First-principles data

Compound	Case	Method	Remark	Result
bare tetragonal W2N(001), of the β-Mo2N type	etch step *W + *NH2 + HF(g) → *W-F + NH3(g) (HF turning NH2 into NH3; once the site has reacted with 2 HF), periodic surface cell, 1.46 nm² in area	rev-vdW-DF2//r2SCAN+rVV10	not checked against measurements; a better way to the gas may need less; a higher saddle may lie on the way; its electronic state is in doubt; the surface is metastable, as it has a lower form	overall activation barrier including product desorption (maximum energy increase from any state to a subsequent one) 1.81 eV
gas-phase ion-pair formation e⁻ + SiF3(StBu) → SiF2(StBu)⁺ + F⁻ + e⁻	-	CCSD(T)//ωB97X-D3(BJ)	not checked against measurements	thermochemical threshold at 0 K 10.73 eV
polar orthorhombic HfO2 (space group 29) with cation-site Lu at 6.25% and compensating O vacancies on 1.56% of the O sublattice	(111) layer strained biaxially by +2%, random alloy modelled by a single Hf30Lu2O63 SQS, no domain walls, long axis as 1 and polarization direction as 3, fluorite taken as the nonpolar reference	DFT (PBEsol)	not checked against measurements	stress-form piezoelectric constant (e33) -1.21 C/m2; stress-form piezoelectric constant (e31) -2.25 C/m2; stress-form piezoelectric constant (e32) -1.57 C/m2; stress-form piezoelectric constant (e15) -0.37 C/m2; stress-form piezoelectric constant (e24) 0.68 C/m2
Ruddlesden-Popper Sr5Ti4O13 with 1 Ca for Sr in 2 formula units	stress-free, space group P1, the ideal Ruddlesden-Popper cell's axes a ≤ b	r2SCAN+rVV10	this method missed its lab check; the cell is polar, so this may be a frozen ferroelectric's response	soft-mode wavenumber along a 57 cm⁻¹; frequency of the b-polarised soft phonon 59 cm⁻¹; soft-mode frequency along the c axis 180 cm⁻¹; relative weight of the soft mode in the phonon part of the permittivity (E ∥ a) 0.28; relative contribution of the soft mode to the lattice dielectric constant along b 0.14; fractional soft-mode contribution to ε_ion along c 0.19
MoF5* dissociation to MoF4* + F* on C2H5/Mo(110) with 3.6 C2H5 species/nm²	slab area 1.12 × 10⁻¹⁴ cm² per cell	rev-vdW-DF2	this method missed its lab check on clean surfaces' barriers; the clean surface's value is doubtful	coverage-induced shift of the transition-state energy from its clean-surface value, both relative to the gas phase 0.01 eV
amorphous In-Ga-O with In:Ga = 1:2	O atom (bonded to 3 Ga at 1.84 to 1.90 Å), melt-quench model no. 5, without defects	LAK on r2SCAN geometries	such values missed their lab check; a learned potential made the glass	nuclear quadrupole coupling constant C_Q of ¹⁷O 6.44 MHz
transition state in the aqueous cleavage of the Hf-O bond of Hf(OH)3-OAl(OH)2(H2O) (a cluster model of doped or mixed HfO2) by HCl	3 further explicit waters, etchant at 1 mol/L, its parts already together, direct path with no adduct; at this point: Hf-Cl forms and Hf-O breaks	ωB97M-V/SMD//B3LYP-D4	-	Wiberg bond index (WBI) for the Hf-O bond to the departing group 0.12; IAO charge on the central Hf atom 1.68 e; net atomic charge of the leaving O from IAO population analysis -0.90 e; Wiberg bond order of the Hf–Cl bond being formed 0.43
silanol-terminated SiO2 (α-cristobalite, (101) face) with 4.9 single ≡Si–OH sites per nm²	C atom (bonded to H, N and 2 C; one of 4 alike) of intact adsorbed bis(N,N'-diisopropylacetamidinato)magnesium, at a coverage of 0.61/nm²	PBEsol ΔSCF on r2SCAN+rVV10 geometries	its lab check passed, but had no case like this; at best metastable, as a reacted form is lower	C 1s binding energy (referenced to the vacuum level of the adsorbate-free surface, calibrated to one measured line) 290.99 eV